Simulation summary

HSEsol+SOC run on Bi2Sb2S3Te3 in Pm, sheet, 2 layers finished: computed band gap = 0.2 eV
BEEF-vdW run on V in Im-3m, Ge substituting for V, 1 in 32 finished: substitution energy = -1.0 eV
HSE06 hybrid DFT run on K2HgGeSe4 in I-42m, (100)-oriented surface, thickness t = 11.9 Å finished: surface energy = 0.2 J/m²
r2SCAN meta-GGA run on InTaO4 (indium tantalum oxide) in Cmmm, (100)-oriented surface, thickness t = 13.5 Å finished: computed smallest direct gap = 1.257 eV
BEEF-vdW run on CuC4N2H4Cl2 in C2/m, sheet, 2 layers finished: net moment = 0.1 μB per atom
DFT (PBEsol) run on La-Au-Ag compound La3Au2Ag3 in P-62m (remark: without LO-TO splitting) finished: top optical phonon = 132 cm⁻¹
r2SCAN meta-GGA run on NaCr3O8 (sodium chromium oxide) in C2/m, O-site N (N_O) (site 3 of 3), sublattice concentration 1/24 finished: substitution energy = 4.2 eV
HISS run on Co-Pt-Ni compound Co2Pt2Ni5 in C2/m, (001)-oriented surface, thickness t = 10.8 Å (remark: doubtful: it includes the strain energy of another functional's geometry) finished: surface energy = 1.5 J/m²
DFT-LDA run on Ba-Ir-In compound BaIrIn2 in Cmcm finished: density of states within about 0.2 eV of the Fermi level = 0.524 states/eV per atom
optPBE-vdW run on Pd-Ag-Sn compound Pd9AgSn2 in P4/mmm finished: density of states within about 0.4 eV of the Fermi level = 0.777 states/eV per atom
HSE06 hybrid DFT run on BaRh2Ge2 (barium rhodium germanide) in I4/mmm, (101)-oriented surface, thickness t = 7.9 Å finished: work function = 3.8 eV
r2SCAN meta-GGA run on ordered In0.5Al0.5As0.5Sb0.5 in R3m, Al-site Zn (Zn_Al), sublattice concentration 1/7 finished: substitution energy = 0.9 eV
r2SCAN+SOC run on Ti2IrSi2 in C2/m, (010) surface, 7.7 Å film finished: density of states within about 0.2 eV of the Fermi level = 0.787 states/eV per atom
DFT (PBEsol) run on ordered Mg1.5Zn1.5La in R3m, neutral La antisite on the Mg site (La_Mg) (next to 4 La, 4 Mg and 6 Zn), 32 atoms per supercell, pure elements as reference finished: defect formation energy = 1.0 eV
r2SCAN meta-GGA run on Pt-Cu compound Pt2Cu3 in P4/mmm, Cu-site Fe (Fe_Cu) (site 2 of 4), dopant: Fe, 16.7% finished: lattice constant a = 2.771 Å, lattice constant c = 17.11 Å, mean distance from the doped site to its 12 nearest neighbours = 2.689 Å, change in volume per atom = 0.673 %
r2SCAN+D3(BJ)-ATM run on Ge5Si2C in Cmm2, C-site B (B_C), sublattice concentration 1/4 (remark: doubtful) finished: density of states within about 0.4 eV of the Fermi level = 0.193 states/eV per atom
vdW-DF run on Ag-Sn compound Ag8Sn3 in C2/m, Sn-site Ga (Ga_Sn) (next to 11 Ag and 1 Sn), sublattice concentration 1/9 (remark: doubtful: it includes the strain energy of another functional's geometry) finished: substitution energy = -0.1 eV
HSE06 hybrid DFT run on MgCd5Te6 (magnesium cadmium telluride) in P-4m2 finished: computed widest gap near the Fermi level = 1.740 eV, computed gap between filled and empty levels = 1.740 eV
vdW-DF3-opt1 run on Hf-V-Ga compound HfV2Ga4 in I4/mmm, (101)-oriented surface, thickness t = 4.0 Å (remark: doubtful: it includes the strain energy of another functional's geometry) finished: surface energy = 1.6 J/m²
GAM run on Cu4MnHgGe2Te8 in Amm2 (remark: doubtful: it includes the strain energy of another functional's geometry) finished: energy of formation = 0.0 eV per atom
MN15-L run on NaLa2TlSe2S2 in P2/m finished: computed band gap = 1.3 eV
HISS run on Al2B3P4As in R3m, (11-20) surface, 6.9 Å film finished: computed smallest direct gap = 1.957 eV
MACE-MPA-0 (machine-learned potential) run on Co2P in P-62m, Zn substituting for Co (4-fold site), 1 in 18 finished: substitution energy = 1.5 eV
HSE06 hybrid DFT run on GaBP2 in P3m1, (11-20) surface, 7.0 Å film finished: computed band gap = 1.9 eV